Crystal, Case, Theory, Minimum bond length at Zn in the minimum-energy configuration at the domain wall [angstrom], Zn Bader charge at the energetically favored wall site [e], Shortest Zn bond length in the preferred domain [angstrom], Bader partial charge of the zinc atom in its preferred domain [e]
Zn_Al at the 180° (21-30) domain wall in wurtzite AlN, "an IDB* with a kink every 2½ cells, whose step moves those kinks, charge -1, one defect per 82 Å² of wall", r²SCAN+rVV10, 1.98, 1.09, 2.01, 1.09